Simulation summary

Compound  Symmetry  System  Functional  Remark  Result
α-cristobalite SiO2(101) surface with 4.9 NH2/nm²  -  band of the Si-N stretch of NH2 bonded to Si (mixed with the motion of the slab's own bonds; 7 modes per cell) at the reacting site before the step N-H* + HfCl4 → N-HfCl3* + HCl, 1.6 nm² cell  rev-vdW-DF2  such values missed their lab check in r2SCAN+rVV10; one of several forms of this termination  harmonic freq. (intensity-weighted avg.) 873 cm^-1
Ir(111) (clean)  -  band of the symmetric C-H stretch of CH2 bonded to C and Ir (mixed with the antisymmetric C-H stretch of CH3 bonded to C; one mode per cell) at the reacting site after the step ZnEt2 → ZnEt* + Et*, 1.0 nm² cell  DFT (PBEsol)  such values missed their lab check in r2SCAN+rVV10; the product may have lower forms  wave number (harmonic) 2936 cm^-1
Si (001) (2×1 phase, H-capped elsewhere)  -  band of the antisymmetric Ge-H stretch of GeH3 bonded to Sn (2 modes per cell) at the reacting site after the step Ge2H6(g) → GeH3* + GeH3* (at the two atoms of one dimer (bare Si and bare Sn)), 2.4 nm² cell  rev-vdW-DF2  the product may have lower forms  harmonic freq. (intensity-weighted avg.) 2070 cm^-1
rutile germania  -  nitrogen–aluminum defect pair (N_O–Al_Ge), charge +4, C1 symmetry, local vibrational mode: the highest of 4 found about its light atoms  HSE06 at r2SCAN's lattice  its lab check passed, but had no case like this; the defect has a further local mode, which wasn't calculated; further local modes may be missing  wave number within the harmonic approximation 1364 cm^-1
AlN(0001) with H2O on one quarter of the topmost Al atoms and OH on all the others  -  band of the O-H stretch of weakly hydrogen-bonded OH bonded to Al (the lower in wavenumber of 2 such; 6 modes per cell), 1.0 nm² cell  DFT (PBEsol)  the slab has an unscreened polarization field  harmonic freq. (intensity-weighted avg.) 3557 cm^-1
Rh(111) (clean)  -  band of the symmetric C-H stretch of CH3 bonded to In (2 modes per cell) at the reacting site after the step InMe3 → InMe2* + Me*, 1.0 nm² cell  r2SCAN+rVV10  such values missed their lab check in r2SCAN+rVV10; the product may have lower forms  harmonic freq. (intensity-weighted avg.) 3013 cm^-1; anharmonic frequency (Morse estimate) 2883 cm^-1; harmonic wavenumber ν̃ of the deuterated analogue (D instead of H) 2155 cm^-1
CuAu-I ordered InGaAs2  P-4m2  Si on Ga's site next to Zn on Ga's site, In and Ga in alternate (001) planes (the real alloy is mostly random), charge 0, Cs symmetry, local vibrational mode: the 3rd highest of 3  RPBE at r2SCAN's lattice  -  harmonic vibrational frequency (64-site supercell, single k-point) 348 cm^-1
zinc-blende SiGe  F-43m  hydrogen–carbon defect pair (H_i–C_Si), an ordered alloy, charge 0, C3v symmetry, local vibrational mode: the 2nd highest of 4, a bend or wag of H across its bond to C, 2-fold degenerate  HSE06 at r2SCAN's lattice  -  harmonic vibrational frequency (64-site supercell, single k-point) 947 cm^-1
InP (indium(III) phosphide)  -  vacancy–nitrogen defect pair (V_In–N_P), charge -3, C3v symmetry, local vibrational mode: the highest of 2, 2-fold degenerate  RPBE at r2SCAN's lattice  -  harmonic vibrational frequency (64-site supercell, single k-point) 545 cm^-1
hydroxylated monoclinic HfO2(001), with 7.6 bridging OH per nm²  -  band of the antisymmetric Hf-O stretch of O bonded to two Hf and Mo (mixed with the antisymmetric Mo-O stretch of O bonded to two Hf and Mo; the higher in wavenumber of 2 such; one mode per cell) at the reacting site after the step O-H* + O-MoO2Cl* → (O)2MoO2* + HCl (earlier: MoO2Cl2 binds at O-H and loses Cl as HCl), 1.1 nm² cell  r2SCAN+rVV10  such values missed their lab check in r2SCAN+rVV10; the product may have lower forms  wave number (harmonic) 655 cm^-1; harmonic wavenumber ν̃ of the deuterated analogue (D instead of H) 663 cm^-1
romarchite (stannous oxide)  -  hydrogen interstitial, charge +1, C1 but nearly Cs symmetry, local vibrational mode: the highest of 3, mainly a stretch of O-H  PBEsol at r2SCAN's lattice  the structure may be metastable in r2SCAN  wave number within the harmonic approximation 3135 cm^-1
Si3N4 (amorphous, surface NH2: 4.3 nm⁻², surface NH: 4.3 nm⁻²)  -  band of the wag of NH2 bonded to Si (the higher in wavenumber of 2 such; one mode per cell) at the reacting site after the step N-H* + SiMe3(NMe2) → N-SiMe3* + HNMe2, 1.2 nm² cell  DFT (PBEsol)  such values missed their lab check in r2SCAN+rVV10; one small patch, and a learned potential made the glass; the product may have lower forms  wave number (harmonic) 755 cm^-1
AlAs (aluminum arsenide)  -  tellurium–carbon defect pair (Te_As–C_As), charge 0, Cs symmetry, local vibrational mode: the 12th highest of 13 found about its light atoms, mostly of atoms other than the defect's C, in a phonon gap  r2SCAN meta-GGA  its lab check passed, but had no case like this; further local modes may be missing  wave number within the harmonic approximation 259 cm^-1; harmonic vibrational wavenumber after ¹²C → ¹³C isotopic substitution of the defect's C 258 cm^-1
cubic yttria  Ia-3  hydrogen–zirconium defect pair (H_i–Zr_Y), charge 0, C1 symmetry, local vibrational mode: the highest of 3  PBEsol at r2SCAN's lattice  -  wave number within the harmonic approximation 1114 cm^-1
a-InGaZnO4 with 6.9 surface OH sites per nm²  -  band of the skeletal bend at C bonded to three C and N (mixed with the rock of CH3 bonded to C; the highest in wavenumber of 3 such; one mode per cell) at the reacting site before the step O-H* + O-SiH2(NHtBu)* → (O)2SiH2* + tBuNH2 (earlier: SiH2(NHtBu)2 binds at O-H and loses NHtBu as tBuNH2), 1.2 nm² cell  rev-vdW-DF2  such values missed their lab check in r2SCAN+rVV10; one small patch, and a learned potential made the glass  wave number (harmonic) 446 cm^-1
theta-aluminum oxide  -  hydrogen–hafnium defect pair (H_i–Hf_Al), charge -2, Cs symmetry, local vibrational mode: the 3rd highest of 3  RPBE at r2SCAN's lattice  -  harmonic vibrational frequency (100-site supercell, single k-point) 1275 cm^-1
ZnO (zinc(II) oxide)  -  vacancy–nitrogen defect pair (V_O–N_O), charge +1, Cs symmetry, local vibrational mode: the 3rd highest of 3 found about its light atoms, mostly of atoms other than the defect's N, in a phonon gap  RPBE at r2SCAN's lattice  its lab check passed, but had no case like this  wave number within the harmonic approximation 276 cm^-1
a-Ta2O5 with 4.7 surface OH sites per nm²  -  band of the Ta-O stretch of OH bonded to Ta (the lower in wavenumber of 2 such; one mode per cell), 1.3 nm² cell  rev-vdW-DF2  such values missed their lab check in r2SCAN+rVV10; one small patch, and a learned potential made the glass; less sure, as it couples to atoms that were held  wave number (harmonic) 557 cm^-1
clean Si0.75Ge0.25(001)-(2×1) surface  -  band of the symmetric P-H stretch of PH2 bonded to Si (one mode per cell) at the reacting site after the step PH3(g) → PH2* + H* (at the two atoms of one dimer (bare Si and bare Si)), 2.4 nm² cell  r2SCAN+rVV10  the product may have lower forms  wave number (harmonic) 2343 cm^-1; anharmonic frequency (Morse estimate) 2249 cm^-1; harmonic wavenumber ν̃ of the deuterated analogue (D instead of H) 1680 cm^-1
Ru(0001) (clean)  -  band of the antisymmetric C-H stretch of CH3 bonded to N (2 modes per cell) at the reacting site after the step SiMe3* → SiMe2* + Me* (earlier: SiMe3(NMe2) dissociates at its bond to NMe2), 1.0 nm² cell  r2SCAN+rVV10  such values missed their lab check in r2SCAN+rVV10; the product may have lower forms  harmonic freq. (intensity-weighted avg.) 3022 cm^-1; anharmonic frequency (Morse estimate) 2882 cm^-1; harmonic wavenumber ν̃ of the deuterated analogue (D instead of H) 2239 cm^-1
half a monolayer of O in threefold-hollow sites on W(110), 2×1  -  band of the torsion of CH3 bonded to N (mixed with the W-N stretch of N bonded to two C and two W; one mode per cell) at the reacting site after the step SiMe3(NMe2) → SiMe3* + NMe2*, 1.1 nm² cell  rev-vdW-DF2  such values missed their lab check in r2SCAN+rVV10; the product may have lower forms; less sure, as it couples to atoms that were held  wave number (harmonic) 333 cm^-1
bare Ge(100), with buckled dimers (p(2×2))  -  band of the Ge-N stretch of N bonded to two C and Ge (mixed with the motion of the slab's own bonds; the lower in wavenumber of 2 such; one mode per cell) at the reacting site after the step Hf(NEtMe)4 → Hf(NEtMe)3* + NEtMe*, 1.3 nm² cell  r2SCAN+rVV10  the product may have lower forms  wave number (harmonic) 324 cm^-1; harmonic wavenumber ν̃ of the deuterated analogue (D instead of H) 281 cm^-1
hexagonal lanthana  P-3m1  hydrogen–silicon defect pair (H_i–Si_La), charge -2, C1 symmetry, local vibrational mode: the 3rd highest of 5  HSE06 at r2SCAN's lattice  the structure may be metastable in r2SCAN  wave number within the harmonic approximation 814 cm^-1
cubic Sc2O3  Ia-3  Al on Sc's site next to interstitial H, charge +1, C1 symmetry, local vibrational mode: the 2nd highest of 3, a bend or wag of H across its bond to O  HSE06 at r2SCAN's lattice  -  wave number within the harmonic approximation 1078 cm^-1